First-principles data

Formula; System; Theory; Remark; Result
rhombohedral LaAlO₃; substitutional Sc on the Al site, charge 0, atom: O with 1 Al at 1.84 Å, 1 Sc at 2.03 Å and 4 La at 2.49 to 2.97 Å, 2.0 Å from the defect; HSE06 ΔSCF on r2SCAN geometries; such values missed their lab check; core-level O 1s binding-energy shift (relative to the perfect crystal) -0.11 eV
amorphous InGaZnO4; "O atom (neighbours Ga at 1.86 Å (which has 4 O), Zn at 2.05 Å (5 O), Zn at 2.06 Å (4 O), In at 2.20 Å (5 O); 2.38 Å from the defect) at an O vacancy with one H 2.7 Å away (charge -1; as H on metal; the missing O was bonded to 1 In and 2 Zn; the metals nearest to the vacant site are Zn at 1.2 Å, Zn at 1.8 Å, In at 2.3 Å, Ga at 2.9 Å and Ga at 2.9 Å)"; LAK ΔSCF on r2SCAN geometries; "not checked against measurements; a learned potential made the glass; metals trap two of the electrons, and in HSE06 such forms are almost never as stable as charge +1; without the cell's charged background, about 0.2 eV higher per unit of positive charge"; core-level O 1s binding-energy shift (relative to its element's mean in the defect-free film) 0.23 eV
monoclinic HfO2(010) between W(110) electrodes with 5.6 more O per nm²; "O atom (bonded to 1 W at 1.99 Å and 2 Hf at 2.09 to 2.14 Å; 2.2 Å from the defect's centre; 2.1 Å into the monoclinic HfO2(010) from the electrode's outer plane) at an O vacancy (1.8 Å into the monoclinic HfO2(010) from the electrode's outer plane) in a stack"; LAK ΔSCF on r2SCAN geometries; "atoms' shifts narrowly missed their lab check; one small model of the interface; the shift's zero is unsure by a few tenths of an eV"; core-level O 1s binding-energy shift (relative to the mean line 3 to 5.5 Å from the metal in the monoclinic HfO2(010) without the defect) -0.78 eV
SiO₂ on polar 4H-SiC surfaces; "O atom (bonded to 2 Si at 1.64 to 1.66 Å with an angle of 163°; 3.5 Å from the defect's centre; 1.0 Å into the amorphous SiO2 from the interface at the Si face (0001) of 4H-SiC) at an O vacancy with added F (charge +1; 0.9 Å into the amorphous SiO2 from the interface at the Si face (0001) of 4H-SiC) in a stack"; PBEsol ΔSCF on HSE06 geometries; "atoms' shifts narrowly missed their lab check; one small model of the interface"; "core-level O 1s binding-energy shift (relative to the mean line inside the amorphous SiO2 without the defect) -0.12 eV; initial-state part of the O 1s shift (relative to the mean line inside the amorphous SiO2 without the defect) 0.63 eV; final-state (screening) part of the O 1s shift (relative to the mean line inside the amorphous SiO2 without the defect) -0.75 eV"
interface model of monoclinic HfO₂(001) on a-SiO₂; "O atom (bonded to 2 Si at 1.62 to 1.65 Å with an angle of 109°; 5.3 Å from the defect's centre; 2.0 Å into the amorphous SiO2 from the interface) at an O vacancy (charge 0; 6.2 Å into the amorphous SiO2 from the interface) in a stack"; PBEsol ΔSCF on HSE06 geometries; "atoms' shifts narrowly missed their lab check; one small model of the interface"; "core-level O 1s binding-energy shift (relative to the same atom without the defect) -0.02 eV; initial-state part of the O 1s shift (relative to the same atom without the defect) -0.02 eV; final-state (screening) part of the O 1s shift (relative to the same atom without the defect) 0.00 eV"
bixbyite Y₂O₃; substitutional Bi on the Y site, charge -2, on the Y site with 6 O at 2.25 to 2.33 Å, atom: O with 3 Y at 2.13 to 2.23 Å, 3.4 Å from the defect; r2SCAN ΔSCF; such values missed their lab check; "core-level O 1s binding-energy shift (relative to the perfect crystal) -1.31 eV; initial-state part of the O 1s shift (relative to the perfect crystal) -1.23 eV; final-state (screening) part of the O 1s shift (relative to the perfect crystal) -0.08 eV"
amorphous In-Zn oxide (In:Zn = 1:1); O atom (neighbours Zn at 1.97 Å (which has 4 O), In at 2.07 Å (6 O), Zn at 2.08 Å (4 O), In at 2.31 Å (6 O)), defect-free, quenched sample 5; LAK ΔSCF on r2SCAN geometries; "not checked against measurements; a learned potential made the glass"; core-level O 1s binding-energy shift (relative to its element's mean in the defect-free film) -0.03 eV
Ru(0001) with one fcc-bound H atom per top-layer Ru atom; "O atom (in a molecule with no bond to the surface; bonded to C) of intact adsorbed benzaldehyde, areal coverage of 0.99 per square nanometer"; RPBE ΔSCF on r2SCAN+rVV10 geometries; "not checked against measurements; a charge-transfer final state, so the main line may lie higher"; core-level O 1s binding-energy shift (relative to O bonded to C in gaseous benzaldehyde, after adding the adsorbate-free surface's work function) -1.93 eV
SiO₂ layer on the (111) surface of silicon; "O atom (bonded to 2 Si at 1.63 to 1.66 Å with an angle of 137°; 3.3 Å from the defect's centre; 0.8 Å into the amorphous SiO2 from the interface) at interstitial H (charge 0; spin moment 1 μB; 2.0 Å into the amorphous SiO2 from the interface) in a stack"; PBEsol ΔSCF on HSE06 geometries; "atoms' shifts narrowly missed their lab check; one small model of the interface; the mean of any spin-split line; a bond of the stack has broken"; core-level O 1s binding-energy shift (relative to the mean line inside the amorphous SiO2 without the defect) -1.11 eV
amorphous In-Ga-Zn oxide (In:Ga:Zn = 1:1:4); "O atom (neighbours Ga at 1.96 Å (which has 4 O), Zn at 1.97 Å (4 O), Zn at 2.14 Å (4 O), Zn at 2.14 Å (4 O); 1.78 Å from the defect) at an O vacancy (charge +2; the missing O was bonded to 1 Ga and 3 Zn; nearest metals Ga at 1.8 Å, Zn at 2.0 Å, Zn at 2.3 Å, Zn at 2.5 Å and Ga at 2.9 Å)"; LAK ΔSCF on r2SCAN geometries; "not checked against measurements; a learned potential made the glass; without the cell's charged background, about 0.2 eV higher per unit of positive charge"; core-level O 1s binding-energy shift (relative to its element's mean in the defect-free film) 0.65 eV
amorphous oxide of In and Ga in the atomic ratio 1:5; O atom (neighbours Ga at 1.83 Å (which has 4 O), Ga at 1.89 Å (5 O), In at 2.14 Å (5 O)), quenched structure 4, no defects; HSE06 ΔSCF on r2SCAN geometries; "not checked against measurements; a learned potential made the glass"; core-level O 1s binding-energy shift (relative to its element's mean in the defect-free film) -0.10 eV
hydroxylated hexagonal La₂O₃(0001) with a surface OH concentration of 10.0 × 10¹⁴ cm⁻²; "O atom (in CHO2; bonded to C; accepting an H bond from O) of reacted HCOOH (split into CHO2 (on La) and H (on O)), areal coverage of 0.83 per square nanometer"; HSE06 ΔSCF on r2SCAN+rVV10 geometries; "not checked against measurements; one of several forms of this termination; the surface is metastable, as it has a lower form; other products may be lower; a little less sure, as it converged slowly"; core-level O 1s binding-energy shift (relative to O bonded to C in gaseous HCOOH) -3.80 eV
monoclinic HfO₂; defect pair of H in an interstitial position and substitutional Ta on the Hf site, charge 0, atom: O with 1 Ta at 1.97 Å and 2 Hf at 2.09 to 2.18 Å, 2.0 Å from the defect; r2SCAN ΔSCF; such values missed their lab check; "core-level O 1s binding-energy shift (relative to the same site in the perfect crystal) 0.33 eV; core-level O 1s binding-energy shift (relative to the mean over O's sites in the perfect crystal) 0.08 eV; initial-state part of the O 1s shift (relative to the same site in the perfect crystal) 0.46 eV; final-state (screening) part of the O 1s shift (relative to the same site in the perfect crystal) -0.13 eV"
amorphous HfO2 on amorphous In2O3; "O atom (bonded to 4 In at 2.08 to 2.31 Å; 2.1 Å from the defect's centre; 3.2 Å into the amorphous In2O3 from the interface) at an O vacancy (charge +2; 1.3 Å into the amorphous In2O3 from the interface) in a stack"; r2SCAN ΔSCF on HSE06 geometries; "atoms' shifts narrowly missed their lab check; one small model of the interface; includes a wider rearrangement of the stack"; core-level O 1s binding-energy shift (relative to the mean line inside the amorphous In2O3 without the defect) 0.24 eV
amorphous Al2O3 between TaN(001) electrodes with 4.8 more O per nm²; "O atom (bonded to 3 Al at 1.80 to 1.82 Å; 5.2 Å from the defect's centre; 3.8 Å into the amorphous Al2O3 from the electrode's outer plane) at an O vacancy (2.0 Å into the amorphous Al2O3 from the electrode's outer plane) in a stack"; LAK ΔSCF on r2SCAN geometries; "atoms' shifts narrowly missed their lab check; one small model of the interface; the stack has a lower, rebuilt form; includes a wider rearrangement of the stack"; core-level O 1s binding-energy shift (relative to the same atom without the defect) 0.08 eV
GeO2 on Ge(001); "O atom (bonded to 1 Ge at 1.65 Å; 0.0 Å from the defect's centre; 5.1 Å into the amorphous GeO2 from the interface) at an O dangling bond (backed by one Ge) (charge -1; 5.1 Å into the amorphous GeO2 from the interface) in a stack"; PBEsol ΔSCF on HSE06 geometries; "atoms' shifts narrowly missed their lab check; one small model of the interface"; "core-level O 1s binding-energy shift (relative to the same atom without the defect) -4.18 eV; initial-state part of the O 1s shift (relative to the same atom without the defect) -2.99 eV; final-state (screening) part of the O 1s shift (relative to the same atom without the defect) -1.19 eV"